Simulation summary

crystal  symmetry  case  theory  surface energy γ [J m-2]
rhodium nickel silicide Rh4NiSi2  R-3m  (0001) surface plane, 13.1-Å-thick slab  PET-OMat-S (machine-learned potential)  1.76